Simulation summary

[DFT (PBEsol)] trigonal Nb2C [P-3m1, trigonal] (remark: without LO-TO splitting): highest zone-center phonon = 632 cm⁻¹
[DFT (r2SCAN)] orthorhombic Rh3Pd3Zn3InGa2 [Cmm2, orthorhombic], pressurized to 4 GPa: lowest optical phonon at the zone centre (negative if imaginary) = 65.20 cm⁻¹
[DFT (PBEsol)] monoclinic RbTlIn2Cl4 [P2/m, monoclinic]: calculated smallest direct gap = 1.919 eV
[WC] tetragonal RbCaH2F [P4/mmm, tetragonal] (remark: without LO-TO splitting): highest zone-center phonon = 1170 cm⁻¹